Computed values

Y,Sc-codoped t-ZrO2 (P42/nmc) with 6.25% Y and 6.25% Sc on the cation sublattice and 3.12% of O sites vacant for charge compensation, fully relaxed Zr28Y2Sc2O62 supercell, one special quasi-random structure by HSE06 hybrid DFT (remark: not checked against measurements; the tetragonal cell is distorted, and is tetragonal only on average) => theoretical band-gap energy (counting any defect levels) 5.52 eV
non-crystalline InGaZnO4, O atom (neighbours Ga at 1.86 Å (which has 4 O), Zn at 1.98 Å (4 O), Zn at 2.24 Å (4 O), In at 2.25 Å (5 O); 2.43 Å from the defect) at an O vacancy (charge +2; the missing O was bonded to 2 In, 1 Ga and 1 Zn; nearest metals Ga at 2.1 Å, In at 2.4 Å, Zn at 2.6 Å, In at 2.8 Å and Zn at 3.2 Å) by LAK on r²SCAN geometries (remark: such values missed their lab check; a learned potential made the glass; includes a lasting rearrangement of the glass) => electric quadrupole coupling constant C_Q of the O-17 nucleus 2.48 MHz, EFG asymmetry parameter η 0.65
OH/NH-covered β-Si3N4(0001), with 6.0 OH nm⁻² and 6.0 NH nm⁻², reaction O-H* + Ru(EtCp)2 → O-Ru(EtCp)* + EtCpH (Ru(EtCp)2 = bis(ethylcyclopentadienyl)ruthenium) at a full inhibitor layer of bis(dimethylamino)dimethylsilane (bound by SiMe2(NMe2)2 + H* → SiC4H12N* + C2H7N; 2.0 per nm²), less one molecule per cell,, 1.50 nm² of surface per supercell by HSE06-D3(BJ)//r²SCAN+rVV10 (remark: not checked against measurements; the slab has a lower form) => energy change of reaction from isolated reactants to adsorbed products 0.39 eV, overall reaction energy, separated reactants to separated products 1.82 eV
the reaction HCl* + O* → OH* + Cl* on Ni-terminated δ-Ni2Si(100) (axes b < a < c) by optB88-vdW//rev-vdW-DF2 (remark: the same calculation in rev-vdW-DF2 missed its lab check) => E_a relative to separately adsorbed reactants 0.19 eV
Hf(HN(CH3)2)(NH) adsorbed on Hf/N-terminated HfN(100) by rev-vdW-DF2 (remark: the program warned about an electronic state) => sum of net atomic Bader charges over the adsorbate -0.08 e, work function change upon adsorption at one adsorbate per 1.03 nm² -0.80 eV, highest harmonic wavenumber of the adsorbate 3440 cm-1
a-HfO2 with an OH site density of 6.7 sites/nm², reaction O-H* + Hf(NMe2)4 → O-Hf(NMe2)3* + HNMe2 (Hf(NMe2)4 = tetrakis(dimethylamido)hafnium) at a full inhibitor layer of methanesulfonic acid (bound by MeSO3H + OH* → CH3SO3* + H2O; 4.2 per nm²), less one molecule per cell,, 1.19 nm² of surface per supercell by r²SCAN+rVV10 (remark: an unconfirmed saddle; one patch of a glass that a learned potential made; the reference layer relaxed to a lower form) => net Bader charge of the reacting O atom at the TS -1.34 e, net Bader charge of the reacting H atom at the TS 0.41 e, net Bader charge of the reacting Hf atom at the TS 2.51 e, net Bader charge of the reacting N atom at the TS -1.13 e
bare (110) face of NiAl, surface Al atom (bonded to 6 Ni and 3 Al, and to O of the adsorbate; 0.2 Å above the adsorbate-free surface's top heavy atom) beside intact adsorbed MoOCl4, surface concentration Γ = 1.08 nm⁻² by RPBE ΔSCF on r²SCAN+rVV10 geometries (remark: its lab check passed, but had no case like this; may be in another magnetic state; its calibration, in a metal, may not carry over; at best metastable, as a reacted form is lower) => Al 2p3/2 core-level binding energy relative to E_F (calibrated against one experimental peak) 72.80 eV
H-terminated Si(100)-(2×1) (one H per dimer atom), band of the antisymmetric deformation of CH3 bonded to Al (4 modes per cell) at the reacting site after the step Si-H* + AlMe3 → Si-AlMe2* + CH4, computational cell 1.2 nm² in area by DFT (PBEsol) (remark: not checked against measurements; the product may have lower forms; rough, from few k-points) => sum of the two in-plane components of the infrared intensity per cell 40 km/mol
the reaction Al(N(CH3)2)2F* → Al(N(CH3)2)2* + F* on Al/Ir-terminated IrAl(110) by RPBE//rev-vdW-DF2 (remark: this method puts whole depositions too far uphill) => reaction energy at infinite separation of the adsorbed species 0.72 eV
the gas-phase dissociative electron attachment e⁻ + CO → C⁻ + O by B2GP-PLYP-D3(BJ)//ωB97X-D3(BJ) (remark: not checked against measurements) => 0 K thermochemical threshold energy 9.76 eV
β-Ga2O3, H in an interstitial position paired with substitutional Mg on the Ga site (H_i–Mg_Ga), lowest formation energy configuration for each q by HSEsol (remark: the supercell may bias an open shell's anisotropy; not checked against measurements) => lowest eigenvalue of the elastic dipole tensor in charge state +1, with the Fermi level at the VBM (positive for lattice expansion) 1.4 eV, middle of the three eigenvalues of the elastic dipole P, charge state q = +1, Fermi level pinned at the VBM, P > 0 for expansion 6.8 eV, elastic dipole tensor, max. principal value (q = +1, E_F at VBM, > 0 for expansion) 9.9 eV
polar Pca2₁ phase of ZrO2 with 6.25 cat.% Sc and 6.25 cat.% Nb, unstressed, one Zr28Sc2Nb2O64 special quasi-random structure, single-domain, long axis labelled 1, positive 3 along the polarization relative to the fluorite parent phase by DFT-LDA (remark: not checked against measurements) => elastic stiffness coefficient c44 (Voigt notation) 85 GPa, elastic stiffness coefficient c55 (Voigt notation) 92 GPa, elastic stiffness coefficient c66 (Voigt notation) 129 GPa